Calculated properties

transition-state theory on HSE06-D3(BJ)//r2SCAN+rVV10 predicts that the ligand transfer F* + AlH(CH3)2 → H* + AlF(CH3)2, which hands H to a top In atom (originally bonded to 3 O and 3 F) on fluorinated bixbyite In2O3(111), with 3.4 F per nm² (1.78 nm² cell) (remark: r2SCAN+rVV10 missed its lab check on barriers; a higher saddle may lie on the way; a lower path may exist; the barrier may be largely the molecule's release from another site; the products lie above the transition state; the reagent may bind far more strongly at the surface's O) has a log10 of the first-order rate constant in s⁻¹ for reaction of the adsorbed reactant at 150 °C of -0.6, a log10 of the first-order rate constant in s⁻¹ for reaction of the adsorbed reactant at 250 °C of 2.1 and a log10 of the first-order rate constant in s⁻¹ for reaction of the adsorbed reactant at 350 °C of 3.9.
r2SCAN molecular dynamics predicts that the recoil ejection of H from the surface of (110) surface of tungsten, initially bare, with 7.1 hydrogen atoms added per square nanometer (3.254 eV primary knock-on atom H in the topmost position, 3 H–W bonds to the slab, directed along the normal toward vacuum, 0.85 nm² cell, 0 K, one simulation) has an out-of-plane kinetic energy of the hydrogen atom at 2.22 fs of 2.69 eV, an out-of-plane kinetic energy of the hydrogen atom at 4.83 fs of 1.63 eV, an out-of-plane kinetic energy of the hydrogen atom at 8.44 fs of 0.69 eV, an out-of-plane kinetic energy of the hydrogen atom at 12.9 fs of 0.34 eV and an out-of-plane kinetic energy of the hydrogen atom at 20.33 fs of 0.17 eV.
r2SCAN+rVV10 predicts that the band of the scissor of SiH2 bonded to two Si (mixed with the antisymmetric deformation of SiH3 bonded to Si; one mode per cell) at the reacting site after the step Si2H6(g) → Si2H5* + H* (at the two atoms of one dimer (bare Si and bare Si)) on bare Si₀.₅Ge₀.₅(001)-2×1 (simulation cell of 2.5 nm²) (remark: the product may have lower forms) has a harmonic wavenumber of 907 1/cm and a harmonic wavenumber after deuteration (H → D) of 655 1/cm.
PW6B95-D3(BJ) on a saddle from the learned potential OrbMol-v2 predicts that the reaction of ReF₆ with Si₂H₆ to form Re(SiH₃)F₅ and SiH₃F in the gas phase (remark: not checked against measurements; DFT didn't confirm this saddle; strong spin-orbit coupling is left out) has an E_elec(TS) − E_elec(separated reactants) on the doublet surface of 98.2 kJ/mol.